Simulation summary

We ran r2SCAN+rVV10 on a freestanding anatase (I41/amd) TiO2 (101) slab with 6 cation layers (bare 2×1 supercell of 39 Å² with 1 Ce substituting for Ti, dopants at mid-film) (remark: not checked against measurements) and found that its mean effective coordination number of Ce is 5.9, its mean bond length of Ce is 2.164 Å, its mean Bader charge of Ce is 2.39 e and its mean change in the bond vectors far from the dopants is 0.02 Å.